At the r²SCAN+rVV10 with HSE06 band edges level, Ta at the Th position in SrThBr6 (space group Pmma) (at the allowed chemical potentials that minimize its formation energy) shows a formation energy at the VBM for charge state +2 of 0.62 eV, a formation energy at the VBM for charge state +1 of 0.35 eV, a formation energy at the VBM for charge state 0 of 1.88 eV and a formation energy at the VBM for charge state -1 of 4.42 eV.